Computed values

crystal & symmetry & system & method & remark & formation energy E$_f$ [eV] \\
\hline
YB & R-3m & neutral Y vacancy, 28-atom cell, B-rich & AM05 & doubtful: it includes the strain energy of another functional's geometry & 2.1 \\
La$_2$Zr$_2$GeO$_9$ & C2/m & neutral Ge$_{\mathrm{Zr}}$ (site 1 of 2), 28-atom supercell, elemental reference states & HSE06 & doubtful: it includes the strain energy of another functional's geometry & 5.4 \\